Computed values

molybdenum in Im-3m, atomic hydrogen adsorbed on the (110) surface, unreconstructed vicinal (5 4 -1) surface, steps along [1-11], terrace width 11.5 Å, one H per 8.1 Å of step length, H at a step site, bound to 2 step-edge Mo | RPBE on rescaled PBEsol geometries (remark: not checked against measurements) | ΔE vs. lowest-energy terrace site -0.10 eV
copper in Fm-3m, atomic hydrogen adsorbed on the (111) surface, fcc-bound H at the A step (1 Cu_edge, 2 Cu_terrace), unreconstructed (557) vicinal with 12.4 Å wide terraces, step coverage 1 H per 7.6 Å | r²SCAN+rVV10 on rescaled PBEsol geometries (remark: not checked against measurements) | ΔE vs. lowest-energy terrace site -0.01 eV
ruthenium metal in P6$_3$/mmc, atomic oxygen adsorbed on the (0001) surface, dense-packed B step with triangular microfacets, non-reconstructed (01-19) vicinal with an A-B-A-B step sequence and 10.5 Å mean step spacing, step-site O* bound to 2 Ru_edge, one every 8.1 Å of step | PBEsol (remark: not checked against measurements) | ΔE vs. lowest-energy terrace site -0.09 eV
nickel in Fm-3m, atomic sulfur adsorbed on the (111) surface, unreconstructed, with the A step (close-packed, with a square microfacet), on the vicinal (557) surface with terraces 12.0 Å wide, one S per 7.3 Å of step, with S at the step, bonded to 2 Ni of the step's foot, 2 Ni of the step's edge and 1 Ni of the terrace | PBEsol (remark: not checked against measurements) | ΔE vs. lowest-energy terrace site -0.56 eV
elemental silver in Fm-3m, atomic chlorine adsorbed on the (111) surface, hcp-hollow Cl, 3-fold coordinated by terrace Ag in the middle of a terrace 14.1 Å across, non-reconstructed (557) slab with close-packed A-type edges (square microfacets), 8.6 Å of step per Cl atom | RPBE on rescaled PBEsol geometries (remark: not checked against measurements) | ΔE vs. lowest-energy terrace site 0.03 eV
Pt in Fm-3m, adsorbed atomic H on the (111) surface, unreconstructed, with the B step (close-packed, with a triangular microfacet), on the vicinal (332) surface with terraces 12.8 Å wide, one H per 8.3 Å of step, with H at the step, in an hcp hollow, bonded to 1 Pt of the step's edge and 2 Pt of the terrace | RPBE on rescaled PBEsol geometries (remark: not checked against measurements; a single point with large forces left, so relaxing it would change the energy) | ΔE vs. lowest-energy terrace site 0.12 eV